Q: What does PBEsol give for monoclinic Cu2PdCo2 (space group C2/m) (UUD spin structure)?
A: The net moment is 0.3 μB per atom.

Q: What does WC give for rhombohedral ordered Cd0.5Hg0.5Se (space group R3m)?
A: The volume is 29 Å³ per atom.

Q: What does HSE06 give for orthorhombic NiIrSr (space group Imma)?
A: The volume is 18 Å³ per atom.

Task: estimate the SevenNet-l3i5 (machine-learned potential) result for CuS2O7 (space group P-1).
Answer: volume 15 Å³ per atom